Computed values

the gas-phase reaction Ag(hfac)(C2Me2) → Ag(hfac) + butyne, C2Me2: 2-butyne, butyne: 2-butyne, hfac: hexafluoroacetylacetonato | PBE0-D3(BJ) | Ag-C distance to the leaving ligand in the reactant 2.205 Å | total Wiberg-Mayer bond order to the leaving ligand 0.51 | Bader charge on the leaving ligand in the reactant 0.13 e | electronic dissociation energy to unrelaxed fragments 144 kJ/mol